Computed values

Sc2CBr2 (space group R-3m), level: amset-hse06, length: 12, thickness: 3, oxide: 0.7, gates: 2, supply: 0.6, off: -8; DEVSIM and ngspice, from AMSET on HSE06's bands; ring oscillator stage delay: 7.7 ps; energy dissipated per ring stage in one oscillation period: 2.39 fJ